Simulation summary

[MACE-MPA-0 (machine-learned potential)] rhombohedral C2NbZr (R-3m, rhombohedral), neutral carbon vacancy (V_C), 28-atom cell, from the pure elements: formation energy = 0.61 eV
[PBE] Ge3N4 (P31c), neutral N vacancy (site 3 of 4), 28-atom cell, Ge-rich: formation energy = 2.52 eV
[LDA] TiO, (10-11) film, about 7 Å thick, with N for the outermost O (remark: doubtful): work function = 3.99 eV
[PBEsol] GeSiO4 (P-421m), neutral Si vacancy, 24-atom cell, from the pure elements: formation energy = 14.34 eV
[LDA] trigonal ordered Cd0.5Zn0.5O (P3m1, trigonal), neutral cadmium-on-zinc antisite defect (Cd_Zn) (site 3 of 3), 36-atom cell: theoretical gap between filled and empty levels = 0.000 eV
[PBEsol] tetragonal CuPSiZr (P4/nmm, tetragonal), neutral phosphorus vacancy (V_P), 32-atom cell, from the pure elements: formation energy = 2.50 eV
[PET-OMat-S (machine-learned potential)] orthorhombic FeMnP2 (Pmn21, orthorhombic), (010) surface plane, 10.4 Å film: surface energy = 2.28 J/m²
[PBEsol] monoclinic HfMoN2O2 (C2/m, monoclinic), (110) surface plane, 11.2 Å film (remark: doubtful: the cells may differ in a second way, such as a distortion that only some of them made, so their differences needn't come from the stated change): surface energy = 0.59 J/m²